Computed values

WC run on Fe1 Ni2 [P2/m], +5.4% shear strain between [010] and [001] finished: near-Fermi-level density of states (DOS, window half-width ≈ 0.2 eV) = 0.893 states/eV per atom, spin polarization P close to the Fermi level = -64.50 %, maximum site-projected spin moment = 2.689 Bohr magnetons